| Compound | Symmetry | Case | Functional | Result |
|---|---|---|---|---|
| TaFeF$_{6}$ | Fm$\bar{3}$m, cubic | - | CHGNet 0.3.0 (machine-learned potential) | average volume per atom 17.1 Å^3/atom |
| Cd$_{3}$MgS$_{2}$Se$_{2}$ | R3m, rhombohedral | +2% (0001) biaxial strain | PET-OMat-S (machine-learned potential) | elastic strain energy 6.254 meV/atom; average in-plane stress (tensile positive) 2.248 GPa |
| AgGaSe2 | R-3m | on the lattice of AgInSe2 | PBEsol | average DOS within approximately ±0.2 eV of the Fermi level 0.385 states/eV per atom; average v$_{F}$ 4.889 10⁵ m/s |
| B$_{2}$AsP | P$\bar{4}$m2, tetragonal | - | HSE06 | calculated energy gap 1.81 eV |
| Sc$_{4}$SeS$_{5}$ | Pm, monoclinic | - | PBEsol | bulk modulus B$_{0}$ 45 GPa |
| Ca4Ga6O13 | I-43m | - | LDA | calculated smallest direct gap 3.111 eV |
| Li2InAlS2Se2 | P1 | - | HSE06 | crystallographic density D$_{x}$ 3.420 g/cc; mean NN distance 2.368 Å; lattice parameter along the a axis 5.783 Å; lattice constant b 5.786 Å; c-axis length 6.795 Å; mean distance between the lithium site and the 4 closest atoms 2.502 Å |
| PdK$_{2}$O$_{2}$ | Immm, orthorhombic | - | PBEsol+DMFT | maximum PM-phase persistent d-shell moment 0.029 μB; max. instantaneous d moment 0.830 μB |